DFT results

## In3BSbAs3 (No. 160)
PBEsol results
E_f: 0.05 eV atom⁻¹

## MgTiAuZn (No. 216)
PBEsol+SOC results
density of states within about 0.2 eV of the Fermi energy: 0.521 states/eV per atom
average Fermi velocity: 3.868 10⁵ m/s
isotropic shear modulus μ (Hill approximation): 46.78 GPa
Hill-averaged Young's modulus: 123.5 GPa
elastic stiffness constant C11: 140.1 GPa
elastic stiffness constant C12: 101.0 GPa

## Ta5Pt (No. 65)
HSEsol results
remark: without LO-TO splitting
highest optical phonon frequency at Γ: 194 cm^-1

## Ca2PbSe3 (No. 164)
rSCAN results
calculated bandgap: 2.10 eV

## Zr6In3CAs2 (Cm)
LDA results
E_f: -0.72 eV atom⁻¹

## Sr3Ca2Bi2O2 (No. 115)
r2SCAN results
length of lattice vector a: 4.959 Å
lattice constant c: 9.902 Å
density: 5.408 g/cm³
average nearest-neighbour interatomic distance: 2.675 Å

## Sr2AgAuAsPO8 (Amm2)
PBEsol results
E_f: -1.85 eV atom⁻¹

## hexagonal tungsten disilicide (No. 180), -0.5% uniaxial strain parallel to [1-100]
PBEsol results
calculated bandgap: 0.00 eV
measured: WSi2 (hexagonal, P6222): band gap 0.4 eV (film, resistivity vs temperature)